We ran rev-vdW-DF2//r2SCAN+rVV10 on the reaction MoH(C5H5)2* + H2 → MoH2(C5H5)2* + H* (with that H on an atom that held the fragment) on amorphous HfO2 with 6.7 OH per nm², carrying the product of O-H* + MoCp2H2 → O-MoH(C5H5)2* + H2 (1.19 nm² cell) (remark: not checked against measurements; one patch of a glass that a learned potential made; the saddle may be that of another motion) and found that its TS energy relative to separated reactants is 1.07 eV.